Computed values

| compound | symmetry | system | method | remark | result |
|---|---|---|---|---|---|
| CuAl2 | I4/mcm, tetragonal | He hopping between interstitial positions | RPBE on rescaled r2SCAN geometries | not checked against measurements | migration barrier for diffusion along [001] (without zero-point energy) 0.53 eV; migration barrier for diffusion along [001] (with zero-point energy from r2SCAN) 0.52 eV |
| Ru | P6_3/mmc, hexagonal | B hopping between interstitial positions | PBEsol on rescaled r2SCAN geometries | the same calculation in r2SCAN missed its lab check on diffusivities | migration barrier for diffusion along [001] (without zero-point energy) 1.81 eV; migration barrier for diffusion along [001] (with zero-point energy from r2SCAN) 1.78 eV |
| Os | P63/mmc | O migration by the interstitial mechanism | RPBE on rescaled r2SCAN geometries | the same calculation in r2SCAN missed its lab check on diffusivities; reaching this path from the most stable site may cost more | migration barrier for diffusion along [001] (without zero-point energy) 1.41 eV; migration barrier for diffusion along [001] (with zero-point energy from r2SCAN) 1.38 eV |
| Pd2Si | P-62m, hexagonal | F hopping between interstitial positions | r2SCAN | not checked against measurements | migration barrier for diffusion along [001] (without zero-point energy) 1.36 eV; migration barrier for diffusion along [001] (with zero-point energy) 1.36 eV |